r2SCAN predicts that orthorhombic GaAl5P5As [Pmm2, No. 25] (+4.5% shear strain between [001] and [010]) has a CBM effective mass of 0.33 mₑ.